r²SCAN+rVV10 run on CuLiGeS3 [P2_1/m] finished: nearest-neighbour Ge–S distance = 2.17 Å, nearest-neighbour Cu–S distance = 2.25 Å, nearest-neighbour Li–S distance = 2.38 Å